GeIr4Si [P21/c, monoclinic], 2:2 superlattice by r²SCAN -> average nearest-neighbor distance around Si (CN = 7) 2.481 Å, average nearest-neighbor distance around Ge (CN = 7) 2.537 Å